First-principles data

| Crystal | Space group | Functional | Bulk modulus [GPa] |
|---|---|---|---|
| CuZr$_{4}$O$_{2}$ | Cmcm | DFT (PBEsol) | 177 |
| CdPt$_{2}$ | I4$_{1}$/amd | DFT (r2SCAN) | 190 |
| HfZr2Ni4Sb4 | I-42m | DFT (r2SCAN) | 119 |
| Hf3S2 | I4/mmm | r2SCAN+D4 | 103 |
| Ni$_{2}$SbTe$_{2}$ | P6$_{3}$/mmc | r2SCAN+rVV10 | 54 |
| ScYSrTe$_{4}$ | P2/m | DFT (r2SCAN) | 34 |
| La4Mg3Ag10 | Cmce | DFT (r2SCAN) | 65 |
| InGeSe$_{3}$ | P$\bar{3}$1m | r2SCAN+rVV10 | 32 |
| InYO$_{3}$ | R$\bar{3}$ | DFT (r2SCAN) | 160 |
| In4SnS4 | Pa-3 | DFT (r2SCAN) | 29 |
| CoBiO$_{3}$ | Pnma | r2SCAN+rVV10 | 206 |
| Sn$_{4}$AuNi$_{2}$ | R$\bar{3}$m | r2SCAN+rVV10 | 106 |
| V$_{2}$NaO$_{4}$ | Pnma | DFT (r2SCAN) | 168 |
| double perovskite TiZnGd$_{2}$O$_{6}$ | - | r2SCAN+U+rVV10 | 188 |
| InRb$_{2}$Ge$_{4}$As$_{7}$ | Cm | r2SCAN+rVV10 | 23 |
| RuHf$_{7}$Cr$_{8}$F$_{48}$ | P$\bar{1}$ | r2SCAN+U | 14 |
| Ni$_{4}$Fe$_{5}$ | I4/mmm | DFT (r2SCAN) | 189 |
| V$_{6}$Zr$_{2}$Sb$_{9}$ | P4/nmm | DFT (PBEsol) | 111 |
| VLiO$_{3}$ | P2$_{1}$/c | r2SCAN+rVV10 | 49 |
| CdPt$_{4}$Pd$_{4}$ | I4/mmm | DFT (r2SCAN) | 206 |
| ErNiO3 | P21/c | r2SCAN+U | 200 |
| MoZnSr$_{2}$O$_{6}$ | P2$_{1}$/c | r2SCAN+rVV10 | 154 |
| CoAlO3 | P21/m | r2SCAN+U+rVV10 | 176 |
| SnAgEr | P6$_{3}$mc | r2SCAN+rVV10 | 85 |
| CdZr$_{2}$ | I4/mmm | DFT (r2SCAN) | 86 |
| GaY$_{6}$S$_{4}$ | Cmcm | DFT (PBEsol) | 87 |
| SrMgO2 | P4/mmm | DFT (r2SCAN) | 114 |
| Cu$_{3}$IrY$_{4}$ | Pmm2 | DFT (r2SCAN) | 80 |
| Ca16AuSi7O32 | Cm | DFT (r2SCAN) | 94 |
| ZnPdSc | Cmcm | DFT (r2SCAN) | 114 |
| Zn$_{7}$MgSr$_{3}$ | Cmcm | DFT (r2SCAN) | 37 |
| Nb$_{3}$HfN$_{6}$ | P2$_{1}$/m | DFT (r2SCAN) | 274 |